At the PBEsol level, monoclinic Ta3V2C5 in C2/m shows a lowest optical phonon at the zone centre (negative if imaginary) of 123.4 cm⁻¹.
According to WC, tetragonal CdZn2O3(100) surface in I-4m2 (8.3-Å-thick slab) (remark: doubtful: it includes the strain energy of another functional's geometry) has a surface energy of 1.2 J/m2.